Calculated properties

[DFT-HSE06] Si dangling bond (backed by three O) with B in place of the Si near the interface of SiO2 on Si(001) (model 2), 2.6 Å into the amorphous SiO2 from interface 1 (remark: one site in one model; not checked against measurements): passivation reaction energy (negative if exothermic) exchanging atoms with α-rhombohedral B and Si (Fermi level at mid-gap of Si) = -1.58 eV